First-principles data

We ran vdW-DF2 on HCHO adsorbed on Ru(0001), with a quarter layer of O in hcp hollows (2×2) (coverage 0.99 per nm², intact) and found that its shortest C-Ru bond length between adsorbate and surface is 2.21 angstrom.